Simulation summary

crystal & space group & system & functional & remark & result \\
\hline
Pb$_2$SnSe$_3$ (lead tin selenide) & C2/m & - & r2SCAN meta-GGA & doubtful: the k-points may have missed a band edge, or a crossing of bands & computed gap between the highest occupied and lowest unoccupied levels 0.193 eV \\
InGaTe$_2$ (indium gallium telluride) & P-6m2 & - & PBE+D3(BJ) & - & computed gap between the highest occupied and lowest unoccupied levels 0.178 eV \\
CuAg$_7$O$_4$ (copper silver oxide) & R-3m & neutral Cu self-interstitial, 24-atom cell & GGA-PBE & - & computed gap between the highest occupied and lowest unoccupied levels 0.000 eV \\
W$_4$SSe$_7$ & P3m1 & neutral vacancy on the Se sublattice (site 2 of 7), 36-atom cell & GFN1-xTB (tight binding) & - & computed gap between the highest occupied and lowest unoccupied levels 0.549 eV \\
GeSi2O6 & C2 & N substituting for O (site 3 of 3), 4.17% N & HSE06@PBE & - & computed gap between the highest occupied and lowest unoccupied levels 3.066 eV; total spin magnetic moment of the cell 1 μ_B; highest spin moment of any atom 0.297 μ_B \\
Sn$_3$S$_2$Se$_3$Te & - & As atom occupying a Se lattice site (site 2 of 3) in a sheet, 1 in 9 & PBE+D3 & - & computed gap between the highest occupied and lowest unoccupied levels 0.000 eV \\
Na$_2$Mn$_2$AsSb & P4mm & neutral vacancy on the Sb sublattice, 24-atom cell & AM05 & - & computed gap between the highest occupied and lowest unoccupied levels 0.000 eV \\
Sn$_2$Ge$_7$Si$_3$ & P3m1 & - & HSE06 hybrid DFT & doubtful: the step to a band edge, which was taken from another method's bands, may not hold here & computed gap between the highest occupied and lowest unoccupied levels 0.000 eV \\
Nb$_2$OC & Imm2 & neutral vacancy on the Nb sublattice (next to 4 C and 2 O), 36-atom cell & GGA-PBEsol & doubtful: the moment doesn't fit the electron count, so bands are partly filled on this k-mesh & computed gap between the highest occupied and lowest unoccupied levels 0.000 eV \\
HfS3 & - & As substituting for S (4-fold site) in a sheet, 16.7% As & RPBE & - & computed gap between the highest occupied and lowest unoccupied levels 0.000 eV \\
GeSi$_9$ & R3m & neutral vacancy on the Si sublattice (site 6 of 9), 40-atom cell & r2SCAN meta-GGA & - & computed gap between the highest occupied and lowest unoccupied levels 0.000 eV \\
Bi$_4$Sb$_2$Te$_5$Se & P3m1 & - & PBE+D4 & - & computed gap between the highest occupied and lowest unoccupied levels 0.075 eV \\
Ge$_3$Si & P3m1 & P atom occupying a Ge lattice site (site 5 of 9), 1 in 27 & RPBE & - & computed gap between the highest occupied and lowest unoccupied levels 0.000 eV \\
zirconium diselenide & P-3m1 & P atom occupying a Se lattice site, under +0.75% of biaxial strain in the (0001) plane, 1 in 18 & DFT-LDA & - & computed gap between the highest occupied and lowest unoccupied levels 0.000 eV \\
SnSi$_4$C$_5$ & I-4 & neutral vacancy on the Si sublattice, 30-atom cell & HSE06 hybrid DFT & - & computed gap between the highest occupied and lowest unoccupied levels 1.143 eV; total spin magnetic moment of the cell 2 μ_B; highest spin moment of any atom 0.399 μ_B \\
Ge4Si & C2/m & neutral Ge vacancy (site 1 of 4), 30-atom cell & TPSS & - & computed gap between the highest occupied and lowest unoccupied levels 0.000 eV \\
In$_3$GaTe$_2$Se$_2$ & P3m1 & - & DFT-LDA & - & computed gap between the highest occupied and lowest unoccupied levels 0.039 eV \\
Ag2AlGaTe4 & I-4 & Co substituting for Al, 1 in 4 & GGA-PBE & - & computed gap between the highest occupied and lowest unoccupied levels 0.000 eV \\
SnSSe & R3m & neutral Sn vacancy (site 2 of 2), 24-atom cell & GGA-PBEsol & doubtful: the moment doesn't fit the electron count, so bands are partly filled on this k-mesh & computed gap between the highest occupied and lowest unoccupied levels 0.000 eV \\
zinc-blende InAs & F-43m & P substituting for As, 1 in 16 & rev-vdW-DF2 & - & computed gap between the highest occupied and lowest unoccupied levels 0.000 eV \\
Ga$_2$AlAs$_2$Sb & Imm2 & neutral vacancy on the As sublattice (next to 2 Al and 2 Ga), 30-atom cell & GGA-PBEsol & - & computed gap between the highest occupied and lowest unoccupied levels 0.000 eV \\
Ge$_7$Si & Pmm2 & neutral vacancy on the Ge sublattice (site 4 of 5), under +3% of biaxial strain in the (100) plane ({110} on the underlying cubic axes), 32-atom cell & GGA-PBEsol & - & computed gap between the highest occupied and lowest unoccupied levels 0.000 eV \\
CdZn$_5$O$_6$ (cadmium zinc oxide) & P3m1 & Fe atom occupying a Zn lattice site (site 2 of 5), 1 in 15 & GGA-PBE & doubtful: the moment doesn't fit the electron count, so bands are partly filled on this k-mesh & computed gap between the highest occupied and lowest unoccupied levels 0.000 eV \\
MgSc$_2$GeO$_6$ & P2$_1$/c & N atom occupying an O lattice site (site 1 of 3), 1 in 24 & HSE06 hybrid DFT & - & computed gap between the highest occupied and lowest unoccupied levels 2.974 eV; total spin magnetic moment of the cell 1 μ_B; highest spin moment of any atom 0.612 μ_B \\